* MoW2S6, 2D sheet, +1% biaxial strain in its plane: PBEsol strain energy per atom 2.879 meV per atom, average in-plane stress (tensile positive) 1.746 N/m
* TiTaN2 (space group P4/mmm), +2.4% biaxial strain in the (001) plane: CHGNet 0.3.0 (machine-learned potential) strain energy per atom 9.283 meV per atom, average of the two in-plane principal stresses (tension taken as positive) 6.372 GPa
* MnFeCoNi (space group P2/m), -1.5% biaxial strain in the (001) plane: MEAM (force field) strain energy per atom 5.678 meV per atom, average of the two in-plane principal stresses (tension taken as positive) -5.483 GPa
* PbSnO3 (space group Amm2), -3.6% biaxial strain in the (001) plane, other dimensions held: CHGNet 0.3.0 (machine-learned potential) strain energy per atom 36.33 meV per atom, average of the two in-plane principal stresses (tension taken as positive) -12.74 GPa
* 21R-silicon carbide, -3% uniaxial strain along [1-100]: MACE-MPA-0 (machine-learned potential) strain energy per atom 12.16 meV per atom, σ (uniaxial, tension positive) -12.33 GPa
* MnRb2Se2 (space group Ibam), +1.2% biaxial strain in the (100) plane: PET-OMat-S (machine-learned potential) strain energy per atom 0.993 meV per atom, average of the two in-plane principal stresses (tension taken as positive) 0.381 GPa
* HfZrSnS6 (space group P3m1), +2% biaxial strain in the (0001) plane: PET-OMAD-S+D3(BJ) (machine-learned potential) strain energy per atom 7.970 meV per atom, average of the two in-plane principal stresses (tension taken as positive) 3.026 GPa
* h-boron nitride, +1% uniaxial strain along [11-20]: rev-vdW-DF2 strain energy per atom 2.257 meV per atom, σ (uniaxial, tension positive) 8.128 GPa
* Zr2PbBaO6 (space group Pmm2), +3% biaxial strain in the (001) plane: PET-MAD-S 1.6 (machine-learned potential) strain energy per atom 22.36 meV per atom, average of the two in-plane principal stresses (tension taken as positive) 7.761 GPa
* titanium orthosilicate (space group C2), +1.5% biaxial strain in the (001) plane: PET-OMat-S (machine-learned potential) strain energy per atom 4.609 meV per atom, average of the two in-plane principal stresses (tension taken as positive) 2.395 GPa
* Ge3Si3N8 (space group P-6), -3% biaxial strain in the (0001) plane, other dimensions held: PBEsol strain energy per atom 33.65 meV per atom, average of the two in-plane principal stresses (tension taken as positive) -16.19 GPa
* AlBN2 (space group R3m), +1% biaxial strain in the (0001) plane: PET-OMat-S (machine-learned potential) strain energy per atom 2.714 meV per atom, average of the two in-plane principal stresses (tension taken as positive) 5.202 GPa
* BiSb3Te6 (space group R3m), -3.6% uniaxial strain along [1-100]: PET-OMat-S+D3(BJ) (machine-learned potential) strain energy per atom 4.589 meV per atom, σ (uniaxial, tension positive) -1.205 GPa
* MgZnTe2 (space group P3m1), +1.2% biaxial strain in the (0001) plane: CHGNet 0.3.0 (machine-learned potential) strain energy per atom 1.453 meV per atom, average of the two in-plane principal stresses (tension taken as positive) 0.600 GPa
* TlYOSe (space group Pmm2), +1.6% biaxial strain in the (010) plane: PBE strain energy per atom 2.721 meV per atom, average of the two in-plane principal stresses (tension taken as positive) 0.953 GPa
* Co7Fe3 (space group Amm2), +2% biaxial strain in the (001) plane, other dimensions held: PBEsol (remark: doubtful) strain energy per atom 11.42 meV per atom
* Pt3Ni3Al2 (space group Pmmm), +0.8% biaxial strain in the (001) plane: EAM (force field) strain energy per atom 0.789 meV per atom, average of the two in-plane principal stresses (tension taken as positive) 1.160 GPa
* SnSi3C4 (space group P3m1), +3% biaxial strain in the (0001) plane, other dimensions held: LAK strain energy per atom 30.95 meV per atom, average of the two in-plane principal stresses (tension taken as positive) 13.16 GPa
* TiSnBa2O6 (space group P4/mmm), +0.5% biaxial strain in the (110) plane: PBE strain energy per atom 0.578 meV per atom, average of the two in-plane principal stresses (tension taken as positive) 1.537 GPa
* IrRu5 (space group P-6m2), +2.4% uniaxial strain along [1-100]: PBEsol strain energy per atom 11.80 meV per atom, σ (uniaxial, tension positive) 12.10 GPa
* B2NP (space group Cm), +2.4% uniaxial strain along [001], other dimensions held: r2SCAN+rVV10 strain energy per atom 9.679 meV per atom, σ (uniaxial, tension positive) 13.37 GPa
* MoTiC (space group P3m1), +0.5% uniaxial strain along [0001]: MACE-MPA-0 (machine-learned potential) strain energy per atom 0.356 meV per atom, σ (uniaxial, tension positive) 1.865 GPa
* ordered Ga0.2Al0.8P0.6As0.4 (space group Imm2), +3% biaxial strain in the (001) plane: CHGNet 0.3.0 (machine-learned potential) strain energy per atom 5.182 meV per atom, average of the two in-plane principal stresses (tension taken as positive) 1.213 GPa
* MgNaKF4 (space group I4mm), -3.6% biaxial strain in the (001) plane, other dimensions held: PBEsol strain energy per atom 18.62 meV per atom, average of the two in-plane principal stresses (tension taken as positive) -6.056 GPa
* ordered Ga0.625Al0.375N (space group Cm), +0.75% uniaxial strain along [001]: SevenNet-l3i5 (machine-learned potential) strain energy per atom 0.522 meV per atom, σ (uniaxial, tension positive) 1.982 GPa
* MoGeSi (space group I4mm), -0.75% uniaxial strain along [001]: MACE-MPA-0 (machine-learned potential) strain energy per atom 0.885 meV per atom, σ (uniaxial, tension positive) -2.625 GPa
* TiSi2O6 (space group C2), +1.6% uniaxial strain along [010], other dimensions held: rigid-ion Morse (force field) strain energy per atom 0.728 meV per atom, σ (uniaxial, tension positive) 1.008 GPa
* NiFe5 (space group R-3m), -0.8% biaxial strain in the (11-20) plane: MACE-MPA-0 (machine-learned potential) strain energy per atom 0.112 meV per atom, average of the two in-plane principal stresses (tension taken as positive) -0.189 GPa
* Ga2Ca5As6 (space group Pbam), -2.4% biaxial strain in the (100) plane: PBEsol strain energy per atom 11.68 meV per atom, average of the two in-plane principal stresses (tension taken as positive) -3.367 GPa
* PtPd2NiGe4 (space group Pm), -0.5% biaxial strain in the (001) plane: PET-OMat-S (machine-learned potential) strain energy per atom 0.411 meV per atom, average of the two in-plane principal stresses (tension taken as positive) -0.844 GPa
* ordered Ge0.625Si0.375 (space group P3m1), -0.8% uniaxial strain along [1-100]: GFN1-xTB (tight binding) strain energy per atom 0.505 meV per atom, σ (uniaxial, tension positive) -0.849 GPa
* ordered Hf0.5Zr0.5O2 (space group Cmmm), +3% uniaxial strain along [001], other dimensions held: PET-OMAD-S+D3(BJ) (machine-learned potential) strain energy per atom 15.18 meV per atom, σ (uniaxial, tension positive) 12.82 GPa